{"compound": "Si(OSiH3)2(OH)–CH3 + HF2⁻(aq) (Si–C cleavage, low-k SiCOH cluster model)", "system": "1 M etchant, 3 more waters treated explicitly, associative channel", "method": "ωB97M-V/SMD//B3LYP-D4", "remark": "this method missed its lab check", "Δ‡G at 25 °C (greatest increase from the reactants or any preceding local minimum) [kJ/mol]": 158.8, "log10 of the reaction rate per bond in 1/s from the Eyring equation at 25 °C with 1 M etchant": -15.0, "log10 of the bimolecular Eyring rate constant per bond (L mol⁻¹ s⁻¹, 25 °C, dilute limit)": -15.0}
{"compound": "the aqueous cleavage of the Si-C bond of SiF3-CH3 (a cluster model of a low-k organosilicate) by F⁻ with NH4⁺", "system": "3 further explicit waters, etchant at 1 mol/L, its parts already together, associative path", "method": "ωB97M-V/C-PCM//B3LYP-D4", "remark": "this method missed its lab check", "Δ‡G at 25 °C (greatest increase from the reactants or any preceding local minimum) [kJ/mol]": 127.4, "lg(k/s⁻¹) per bond from Eyring theory at 25 °C and c(preassociated etchant) = 1 mol/L": -9.5}